Computed values

Formula  Space group  Case  Theory  Volume [Å³/atom]
Ta2NbSi  No. 40  under biaxial strain of -0.5% in the (010) plane  HSE06 hybrid DFT  16
LuScZnIn  I4/mmm  +1.5% biaxial strain in the (110) plane  HISS+SOC  22
Al3NAs2  No. 119  P = 4 GPa  DFT (PBEsol)  17
SrLaO4  No. 8  -  SOGGA  16
Ni3C  R-3c  +2% biaxial strain in the (10-10) plane  rev-vdW-DF2  10
SnCSi6  Pmm2  -  HSE06 hybrid DFT  18
InAl3Sb4  I-42m  -1% biaxial strain in the (100) plane  r2SCAN meta-GGA  30
MgCd2SeTe2  No. 44  -  r2SCAN meta-GGA  32